Computed values

* Al3ScB2N6 [P3m1, No. 156], at 10 GPa: GGA-PBEsol average volume per atom 9.2 Å³ per atom
* GaAl5N5As [P1, No. 1], (001) plane strained biaxially by +2.4%: PET-MAD-S 1.6 (machine-learned potential) average volume per atom 12.5 Å³ per atom